DFT results

Within DFT-PBE, neutral antisite Cl on the Ga sublattice (Cl_Ga) in a sheet of GaTiCl6 (32 atoms/cell) (remark: doubtful: the moment doesn't fit the electron count, so bands are partly filled on this k-mesh) is found to have a net spin moment of the cell of 1.411 μB and a largest spin moment on one atom of 0.517 μB.
A neutral Ga vacancy in InGaMgO4 (R3m) (28-atom cell) was studied in DFT-PBEsol, where its net spin moment of the cell equals 3.001 μB and its largest spin moment on one atom equals 0.517 μB.
Within DFT-PBEsol, substitutional Al on the Si site (Al_Si) in GeSiO4 (C2) (site fraction 1/6) is found to have a net spin moment of the cell of 1 μB and a largest spin moment on one atom of 0.180 μB.
Substitutional vanadium on the Hf site (4-fold site) in SnHf2SiO8 (I-4m2) (site fraction 1/4) was studied in mBJ, where its net spin moment of the cell equals 1 μB and its largest spin moment on one atom equals 1.080 μB.